When HfTiW4 in F-43m (+4.5% shear strain between [001] and [110]) is calculated with PW91, the electronic DOS in a window of about ±0.2 eV centered on the Fermi energy is 0.444 states/eV per atom.